2H-MoS2 (P63/mmc), Y on Mo's site / DD-RSH-CAM (remark: a charge may not be stable; this method missed its lab check) / lowest stable charge -3 e
GaInZnO4 (R3m), phosphorus dopant on an oxygen site (P_O), at the 3a Wyckoff position with 3 Ga nearest neighbours, average distance 1.91 Å / HSE06 (remark: a lower state may be missing; a further charge may be stable; a charge may not be stable; not checked against measurements) / lowest stable charge -1 e
rhombohedral YOF, ruthenium at an interstitial site (Ru_i) / DD-RSH-CAM (remark: a lower state may be missing; this method missed its lab check) / lowest stable charge -2 e
zinc-blende CdS (F-43m), interstitial Mo / HSE06 (remark: a lower state may be missing; a further charge may be stable; this method missed its lab check) / lowest stable charge 0.00 e
wurtzite ZnO (P63mc), interstitial P / r2SCAN with HSE06 band edges (remark: a lower state may be missing; a further charge may be stable) / lowest stable charge 0.00 e
wurtzite InN (P63mc), Ru on In's site / r2SCAN with HSE06 band edges (remark: a lower state may be missing; a further charge may be stable; this method missed its lab check) / lowest stable charge 1 e
In4AsP3 (P-43m), chromium at an interstitial site (Cr_i), ordered alloy / r2SCAN+rVV10 with HSE06 band edges (remark: a lower state may be missing; a further charge may be stable) / lowest stable charge 0.00 e
ScAl7N8 (Cm), Cr on Sc's site, an ordered alloy / DD-RSH-CAM (remark: this method missed its lab check) / lowest stable charge -1 e
2H-MoSe2 (P63/mmc), arsenic at an interstitial site (As_i) / DD-RSH-CAM (remark: a lower state may be missing; a further charge may be stable; this method missed its lab check) / lowest stable charge -1 e
cubic CaF2, tungsten at an interstitial site (W_i) / DD-RSH-CAM (remark: a lower state may be missing; a further charge may be stable; this method missed its lab check) / lowest stable charge 0.00 e
Al3YN4 (Cm), tantalum dopant on an aluminum site (Ta_Al), ordered alloy, Wyckoff position 2a, coordinated by 4 N at an average distance of 1.95 Å / DD-RSH-CAM (remark: a charge may not be stable) / lowest stable charge -1 e
wurtzite AlN (P63mc), niobium dopant on an aluminum site (Nb_Al) / HSE06 (remark: a charge may not be stable) / lowest stable charge -2 e